a-Ti72Al18O10, quenched from the melt / PBEsol (remark: a learned potential made the glass) / shortest distance from O to the nearest O: 2.44 Å / shortest distance from O to the nearest Al: 2.02 Å / shortest distance from O to the nearest Ti: 1.89 Å / shortest distance from Al to the nearest Al: 2.44 Å / shortest distance from Al to the nearest Ti: 2.51 Å / shortest distance from Ti to the nearest Ti: 2.44 Å